Calculated properties

[optB88-vdW//rev-vdW-DF2] reaction Hf(cyclo[C(CH2)CHCHCHCH])* → Hf* + cyclo[C(CH2)CHCHCHCH]* on Hf/N-terminated HfN(100) (remark: this method puts whole depositions too far uphill): reaction energy relative to isolated adsorbed species, without coadsorbate interactions = 0.99 eV
[ωB97M-V//r²SCAN+rVV10] amorphous HfO2 with 6.7 F per nm², ligand transfer F* + AlCl3 → Cl* + AlFCl2, which hands Cl to a top Hf atom (originally bonded to 5 F and 1 O), 1.19 nm² cell (remark: r2SCAN+rVV10 missed its lab check on barriers; a higher saddle may lie on the way; one patch of a glass that a learned potential made; the barrier may be largely the molecule's release from another site; the saddle may be that of another motion; the surface is metastable, as it has a lower form): E(TS) − E(adsorbed state) = 0.57 eV, transition state energy with respect to the separated reactants = -1.73 eV, reverse barrier from the adsorbed products = 0.28 eV, maximum energy climb along the path through desorption, from any state to a later one = 2.29 eV